Simulation summary

| Compound | Symmetry | Case | Functional | Remark | Result |
|---|---|---|---|---|---|
| Sc3PO7 | R3m | - | MS2 | - | calculated widest gap near the Fermi level 5.134 eV; calculated gap between filled and empty levels 5.134 eV |
| Mg3ZnO4 | P4/mmm | - | r²SCANh | - | calculated band gap 4.32 eV |
| orthorhombic TaW$_{3}$S$_{8}$ | Pmm2, orthorhombic | substitutional indium impurity at the tungsten site (InW) (site 3 of 3), 1 in 6 | r²SCAN+D3(BJ) | - | substitution energy 4.86 eV |
| B11 TiAg(110) | - | 6.1 Å film | DFT (LDA) | - | work function 4.33 eV |
| rhombohedral MnS | R$\bar{3}$m, rhombohedral | neutral manganese self-interstitial (Mn$_{\mathrm{i}}$), 28-atom cell | DFT (PBEsol) | doubtful: the result may have an error that comes from the set-up or the analysis | largest spin moment on one atom 3.816 μB |
| SiGe | P1 | C substituting for Ge (site 4 of 4), 1 in 16 | GFN1-xTB (tight binding) | - | calculated gap between filled and empty levels 0.046 eV |
| C40 VSi$_{2}$(0001) | - | 4.2 Å film | DFT (r2SCAN) | doubtful: it includes the strain energy of another functional's geometry | surface energy 2.21 J/m2 |
| orthorhombic TaNbVN$_{3}$ | Amm2, orthorhombic | - | BLYP | - | density of states within about 0.4 eV of the Fermi level 0.164 states/eV per atom |
| rhombohedral KBiO$_{3}$ | R$\bar{3}$c, rhombohedral | - | DFT (PBEsol) | - | volume 14.7 Å³/atom |
| trigonal HfTaSe$_{4}$ | P$\bar{3}$m1, trigonal | substitutional phosphorus impurity at the selenium site (PSe) (next to 3 Hf), 1 in 16 | PET-OMat-S (machine-learned potential) | doubtful: it includes the strain energy of another functional's geometry | substitution energy 1.64 eV |
| MnAu4 | I4/m | (110) surface, 9.1 Å film | DFT (LDA) | - | density of states within about 0.2 eV of the Fermi level 0.357 states/eV per atom; spin polarisation near the Fermi level -24.17 %; largest spin moment on one atom 3.861 μB |
| orthorhombic Ti$_{2}$N$_{2}$ClBr | Pmm2, orthorhombic | two-dimensional (2D) nanosheet, 3 layers | DFT (LDA) | doubtful | electron affinity 5.66 eV |